DFT results

orthorhombic Pr-Pt compound PrPt(010) slab (space group Cmcm, orthorhombic) by RPBE → ΔE_C (RPBE) 3.04 eV
hexagonal Pt-Ga-Sn compound Pt2Ga2Sn(0001) slab (space group P63/mmc, hexagonal) by RPBE → ΔE_C (RPBE) 4.40 eV, energy of adsorption of CH3 (GGA-RPBE) 0.94 eV, RPBE adsorption energy of C relative to that of CH3 3.46 eV
Rh2GaSn2 (space group P-3m1), (0001) surface by RPBE → ΔE_C (RPBE) 3.71 eV, energy of adsorption of CH3 (GGA-RPBE) 0.91 eV, RPBE adsorption energy of C relative to that of CH3 2.80 eV
tetragonal nickel boride Ni2B(211) slab (space group I4/mcm, tetragonal) by RPBE → ΔE_C (RPBE) 2.30 eV, ΔE_O (RPBE) -0.34 eV, carbon adsorption energy minus oxygen adsorption energy calculated with the RPBE functional 2.64 eV